Simulation summary

[HSE] Sr2In2O5 (space group C2/m, #12): theoretical band gap = 3.03 eV
[r²SCAN] Sc8P4S3 (space group C2/m): states at the Fermi level per eV per atom of its element (Sc 3d) = 0.69, states at the Fermi level per eV per atom of its element (P 3p) = 0.069, states at the Fermi level per eV per atom of its element (S 3p) = 0.061